DFT results

## the gas-phase dissociative electron attachment e⁻ + TiH → Ti⁻ + H
ωB97M-V//ωB97X-D3(BJ) results
remark: not checked against measurements
thermochemical threshold E_th(0 K): 2.21 eV